{"formula": "Al₃InNSb₃", "sg": "R3m", "xc": "GGA-PBEsol", "lowest optical phonon at the zone centre (negative if imaginary) [cm⁻¹]": 34.35}
{"formula": "LiO₆Pb₂Sc", "sg": "R3", "case": "-0.8% uniaxial strain along [11-20]", "xc": "r²SCAN", "lowest optical phonon at the zone centre (negative if imaginary) [cm⁻¹]": 122.0, "mean electronic relative permittivity": 5.563, "long-wavelength refractive index (mean over directions)": 2.359}
{"formula": "BaPt3Cu2", "sg": "P6/mmm", "xc": "HSE06", "lowest optical phonon at the zone centre (negative if imaginary) [cm⁻¹]": 65.04}
{"formula": "LaO₆PbSrTa", "sg": "Cm", "xc": "HSE06", "lowest optical phonon at the zone centre (negative if imaginary) [cm⁻¹]": -30.96}